DFT results

zinc telluride in #216, intrinsic stacking fault (ISF) on (111), n-type, carrier concentration 2×10²⁰ cm⁻³
functional: LDA on r2SCAN geometries
remark: not checked against measurements
planar fault energy: 24.5 mJ/m²

C3H3N2⁻(aq), singlet; ligand, in any protonation state: pyrazole
functional: B3LYP-D4/C-PCM with no outer waters
zero-point energy: 150.2 kJ mol⁻¹

monoclinic ZrO2 in P21/c, C on O's site next to a vacancy of O, charge -1, spin 1/2, on the O site with 4 Zr at a mean 2.21 Å and the O site with 3 Zr at a mean 2.09 Å, about C1 symmetry, nucleus: O with 3 Zr at 2.05 to 2.16 Å, 3.6 Å from the atom with the most spin
functional: HSE
spin-up minus spin-down p occupation in the atom's PAW sphere: 0.010 electrons

one antimony atom on an unsupported, defect-free monolayer of InSe, TS for passing through the sheet
functional: r2SCAN+rVV10
deformation energy of the sheet: 2.87 eV

CCHCHCCHC(ads) → CCHCHC(ads) + CHC(ads) on O-covered Rh(111), initial O coverage 6.0 atoms nm⁻², 1.01 nm² surface supercell
functional: optB88-vdW//rev-vdW-DF2
remark: the same calculation in rev-vdW-DF2 missed its lab check on clean surfaces' barriers
transition-state energy relative to the adsorbed reactant: 1.87 eV
reverse reaction barrier with respect to separately adsorbed products: 0.89 eV
ΔΔE_TS (covered − clean, each vs. gas phase): 1.41 eV

amorphous Al2O3/amorphous In3GaZn2O8 heterostructure, mean line of the regular Zn atoms inside the amorphous In3GaZn2O8 in a stack
functional: PBEsol on HSE06 geometries
remark: one small model of the interface
standard deviation of per-atom Zn 2p shifts in the initial-state approximation: 0.19 eV

wet-etch reaction in which aqueous OH⁻ breaks the Si-Si bond of silicon modeled as a SiH(SiH3)(OH)-SiH3 cluster, explicit solvation by 3 further H2O, 1 mol dm⁻³ etchant, by an associative mechanism
functional: PBE0-D3(BJ)/SMD//B3LYP-D4
remark: this method missed its lab check
Gibbs free energy of the reactant complex relative to the separated reactants at 25 °C: -15.8 kJ mol⁻¹
Gibbs free energy change at 25 °C from the separated reactants to transition state 1 (Si-O bond-forming step): 39.9 kJ mol⁻¹
Gibbs free energy of the first intermediate (adduct) relative to the separated reactants at 25 °C: 20.9 kJ mol⁻¹
Gibbs free energy of TS2 (Si–Si bond cleavage) relative to the separated reactants at 25 °C: 23.5 kJ mol⁻¹
second-intermediate free energy referenced to the free reactants (bond broken, entering group bonded to the centre, 25 °C): -0.2 kJ mol⁻¹
free energy of the third activated complex (H transfer) relative to the sum of the individual reactant free energies at 25 °C: 1.4 kJ mol⁻¹

Pca2₁ Hf0.5Zr0.5O2 with 6.25% Ce on the cation sites, (001) film, +1% biaxial strain, Hf15Zr15Ce2O64 SQS cell, single domain, axis 1 = long axis, axis 3 ∥ P (fluorite reference)
functional: GGA-PBEsol
remark: not checked against measurements
piezoelectric modulus e33: -1.81 C m⁻²
piezoelectric modulus e31: -2.04 C m⁻²
piezoelectric modulus e32: -1.70 C m⁻²
piezoelectric modulus e15: -0.34 C m⁻²
piezoelectric modulus e24: 0.64 C m⁻²